First-principles data

Task: estimate the r²SCAN+SOC result for electron carriers in AgBaSF [P4/nmm].
Answer: Seebeck coefficient S at T = 300 K and doping concentration 1e+18 cm⁻³ -383 μV K⁻¹, Seebeck coefficient S at T = 300 K and doping concentration 1e+19 cm⁻³ -195 μV K⁻¹ and Seebeck coefficient S at T = 300 K and doping concentration 1e+20 cm⁻³ -61 μV K⁻¹